DFT results

crystal & case & functional & remark & result \\
\hline
p(2×2) asymmetric-dimer phase of bare Si(100) & band of the antisymmetric C-H stretch of CH3 bonded to N (mixed with the antisymmetric C-H stretch of CH3 bonded to C; the higher in wavenumber of 2 such; 6 modes per cell) at the reacting site after the step Hf(NEtMe)4 → Hf(NEtMe)3* + NEtMe*, 1.2 nm² cell & r²SCAN+rVV10 & not checked against measurements; this method's intensities are noisy on Si and Ge, and weak ones by twofold or more; the product may have lower forms & IR intensity per cell with the field normal to the surface 15 km/mol \\
TiCl4 adsorbed on GaN(10-10), with one F on each top Ga and one H on each top N & coverage 1.01 per nm², reacted: split into TiFCl3 (with F from the surface, on F) and Cl (on Ga), 1 Ti-Cl bond opened & rev-vdW-DF2//r²SCAN+rVV10 & not checked against measurements; other products may be lower & reaction energy for chemisorption from the gas, with reaction at the surface (negative = exothermic) -1.36 eV \\
N on O's site in amorphous InGaZnO4 & at an O site originally bonded to Ga at 1.91 Å, In at 2.14 Å, In at 2.26 Å, In at 2.33 Å & HSE & a learned potential made the glass; not checked against measurements, and a related check on crystals missed; a single hole may be bound too weakly; one site in one model & effective correlation energy U_eff 0.46 eV \\
neutral H atom interacting with a neutral Y atom in vacuum & lowest electronic state found, spin-unrestricted & scalar-relativistic r²SCAN & - & expectation value of the total spin-squared operator S² at r = 1.2 Å 0.00; expectation value of the total spin-squared operator S² at r = 1.3 Å 0.00; expectation value of the total spin-squared operator S² at r = 1.4 Å 0.00; expectation value of the total spin-squared operator S² at r = 1.5 Å 0.00 \\